DFT results

SiPh(OMe)3 adsorbed on TiN(111), with a full layer of O in the places of the next N, coverage 0.68 per nm², intact
functional: r²SCAN+rVV10
remark: an idealized termination; a bond of the surface opens
shortest adsorbate–surface O–Ti distance: 2.16 Å
largest-magnitude change in Si-O bond length on adsorption (signed): 0.036 Å
largest-magnitude change in Si-C bond length on adsorption (signed): -0.031 Å
largest-magnitude change in C-O bond length on adsorption (signed): 0.031 Å

W(CO)6 adsorbed on the clean C54 TiSi2(001) surface, coverage 0.64 per nm², intact
functional: rev-vdW-DF2
remark: the thin slab distorts; the surface is metastable, as it has a lower form; at best metastable, as a reacted form is lower in r2SCAN+rVV10
shortest adsorbate–surface O–Ti distance: 1.90 Å

H2O adsorption on chlorinated rutile-phase TiO2(110) (2.6 Cl_t and 2.6 Cl_br per nm²), coverage 0.87 per nm², intact
functional: r²SCAN+rVV10
shortest adsorbate–surface O–Ti distance: 2.15 Å
r_min(H···O), hydrogen bond O–H···O with adsorbate as H donor: 2.14 Å
largest-magnitude change in O-H bond length on adsorption (signed): 0.022 Å